DFT results

monoclinic P1 Sc1 Se4 (No. 12) by r2SCAN+rVV10 → energy above the convex hull 0.0 meV atom⁻¹, E_coh 3.95 eV atom⁻¹, density ρ 4.20 g/cm3